Calculated properties

## a-GaZnO (Ga:Zn = 1:5), Zn atom (bonded to 4 O at 1.96 to 2.14 Å), defect-free, quenched sample 7
HSE06 on r2SCAN geometries results
remark: such values missed their lab check; a learned potential made the glass; the sign means little, as η is near 1
nuclear quadrupole coupling constant C_Q of ⁶⁷Zn: -22.1 MHz

## *H<sub>2</sub>O → *OH + *H on C<sub>2</sub>H<sub>5</sub>*-precovered Ru(10-15), 5.9 C<sub>2</sub>H<sub>5</sub>* nm⁻², 1.35 nm² cell
r2SCAN+rVV10//rev-vdW-DF2 results
remark: not checked against measurements; the layer rearranges into a lower form than its reference; the layer has a lower arrangement that the search missed; the search may have missed a lower arrangement of the layer
reaction energy E<sub>rxn</sub>, non-interacting separate adsorbates: -0.78 eV

## amorphous In-Ga-Zn-O (In:Ga:Zn = 5:1:6), O atom (bonded to 1 In, 1 Ga and 2 Zn; to 1 In and 3 Zn without the defect; 3.46 Å from the defect) at an O vacancy holding one H (charge -1; as H on metal; the missing O was bonded to 4 Zn; nearest metals Zn at 1.8 Å, Zn at 1.9 Å, Zn at 2.1 Å, Zn at 2.1 Å and Ga at 3.5 Å)
HSE06 on r2SCAN geometries results
remark: such values missed their lab check; a learned potential made the glass; it may ionize in a larger cell; metals trap two of the electrons, and in HSE06 such forms are almost never as stable as charge +1; the sign means little, as η is near 1
NQCC C_Q for ¹⁷O: 2.40 MHz

## ZnF<sub>2</sub>(110) surface, reaction Zn* + 2 F* + 2 NMe3(g) → Zn vacancy + ZnF2(NMe3)2(g) at a top Zn atom (originally bonded to 5 F), 1.65 nm² cell
RPBE//r2SCAN+rVV10 results
remark: not checked against measurements
overall ΔE per removed atom: 0.78 eV

## WC in P-6m2, vacancy-mediated migration of Sn, on W's site, paired with a vacancy of W
RPBE on r2SCAN geometries results
remark: not checked against measurements
solute–vacancy binding energy (positive = attractive): 0.82 eV

## amorphous InGaZnO<sub>4</sub> with 6.9×10¹⁴ OH/cm², reaction O-In(acac)2* + H2O → O-In(OH)(acac)* + Hacac (co-reactant's ligand exchange; following O-H* + In(acac)3 → O-In(acac)2* + Hacac; the grafted In is bonded to two O of the surface), 1.16 nm² cell
r2SCAN+rVV10 results
remark: not checked against measurements; one patch of a glass that a learned potential made
energy of the separated products relative to the separated reactants, at the best site found: 0.44 eV

## pristine (010) facet of Pnma NiSi (smallest lattice constant b), Si atom (bonded to 3 H and N, and to 2 Ni of the surface) of intact adsorbed SiH3(NMe2), coverage 0.89 per nm²
r2SCAN ΔSCF on r2SCAN+rVV10 geometries results
remark: its lab check passed, but had no case like this; the thin slab distorts; the surface is metastable, as it has a lower form
Si 2p3/2 core-level binding energy relative to E<sub>F</sub> (calibrated against one experimental peak): 101.04 eV
Si 2p3/2 BE shift from the substrate signal: 1.47 eV
initial-state Si 2p3/2 chemical shift referenced to the substrate signal: 0.81 eV
Si 2p3/2 final-state shift vs. the substrate line: 0.66 eV

## a rearranged form of amorphous SiO2 with F, after adsorbing 4.1 HF per nm², 1.45 nm² cell
HSE06//r2SCAN+rVV10 results
remark: a rebuilt layer, which a real surface needn't reach; one patch of a glass that a learned potential made
CBM of the slab's upper half vs. vacuum: -2.27 eV

## clean gold (111) surface, ordered monolayer of the phosphonic acid C6H2F5O3P (R-PO(OH)2 → RPO3H* + ½ H2, R = pentafluorophenyl), 3.43 molecules per nm², 2 per cell
BEEF-vdW on rev-vdW-DF2 geometries results
remark: not checked against measurements; without the herringbone reconstruction
energy of reaction per attached molecule starting from the unfunctionalised substrate and the gas (negative if downhill): -0.32 eV
bare-substrate work function: 5.37 eV

## clean cobalt (0001) surface, ordered monolayer of the amine C10H6F17N (R-NH2 → RNH2*, R = 1H,1H,2H,2H-perfluorodecyl), 3.81 molecules per nm², 2 per cell
BEEF-vdW on rev-vdW-DF2 geometries results
remark: this kind of calculation missed its lab check; such changes were mostly too negative
work function change upon coating: -1.44 eV

## SiH<sub>2</sub> on Si-terminated Mo<sub>3</sub>Si(110) with 5.9 O atoms per nm² preadsorbed, 1.35 nm² cell
optB88-vdW//rev-vdW-DF2 results
remark: the same calculation in rev-vdW-DF2 missed its lab check on clean surfaces; the layer rearranges into a higher form than its reference, and a lower one may exist
formation energy w.r.t. SiH<sub>4</sub>(g) + H<sub>2</sub>(g): -0.67 eV
coverage-induced change in adsorption energy from the clean surface (positive if weaker): 0.19 eV

## gaseous MoF2, name: molybdenum difluoride
binary-encounter-Bethe (BEB) theory on G0W0 levels//ωB97X-D3(BJ) results
remark: not checked against measurements
σ<sub>ion</sub> (total, electron impact, 10 eV): 0.128 Å²
σ<sub>ion</sub> (total, electron impact, 12 eV): 0.548 Å²
σ<sub>ion</sub> (total, electron impact, 15 eV): 1.20 Å²
σ<sub>ion</sub> (total, electron impact, 20 eV): 2.79 Å²
σ<sub>ion</sub> (total, electron impact, 30 eV): 4.96 Å²
σ<sub>ion</sub> (total, electron impact, 50 eV): 6.89 Å²

## a-GaZnO (Ga:Zn = 5:1), Ga atom (bonded to 4 O; to 5 O without the defect; 2.43 Å from the defect) at an O vacancy (charge +2; the missing O was bonded to 3 Ga; nearest metals Ga at 1.7 Å, Ga at 2.4 Å, Ga at 2.7 Å, Ga at 2.9 Å and Ga at 3.2 Å)
HSE06 on r2SCAN geometries results
remark: such values missed their lab check; a learned potential made the glass
⁷¹Ga C_Q: 22.0 MHz

## alpha-TeO2 in P41212, interstitial Ag
HSE results
distance between Ag and its nearest neighbor O in the +3 charge state: 1.95 Å
distance between Ag and its nearest neighbor O in the +2 charge state: 2.05 Å
distance between Ag and its nearest neighbor O in the +1 charge state: 2.25 Å
distance between Ag and its nearest neighbor O in the -1 charge state: 2.20 Å

## reaction Rh(MeCp)(chd)* → Rh(MeCp)* + chd* on Rh(211) precovered with 7.9 NH per nm², 1.78 nm² cell, chd: 1,3-cyclohexadiene
RPBE//rev-vdW-DF2 results
remark: DFT didn't follow the whole path; it binds differently on the clean surface; the clean surface's value is doubtful
transition-state energy relative to that on the clean surface, both referenced to the gas phase: 2.82 eV

## the aqueous cleavage of the Si-Si bond of SiH3-SiH3 (a cluster model of silicon) by HF2⁻, 4 further explicit waters, etchant at 1 mol/L, associative path
ωB97M-V/C-PCM//B3LYP-D4 results
remark: this method missed its lab check
complexation free energy at 25 °C (reactant complex minus separated reactants): 32.4 kJ/mol
G(TS1) − G(separated reactants) for Si–F formation at 25 °C: 71.6 kJ/mol
relative free energy ΔG of the adduct IM1 at 25 °C (separated reactants taken as zero): 58.4 kJ/mol
Gibbs energy of the 2nd intermediate with respect to the infinitely separated reactants at 25 °C (bond ruptured, new group attached to the centre): 86.0 kJ/mol
free energy of the third transition state (2 hydrogen transfers) relative to the isolated reactants at 25 °C: 96.3 kJ/mol
free energy of the product complex with respect to the isolated reactants at 25 °C: -76.0 kJ/mol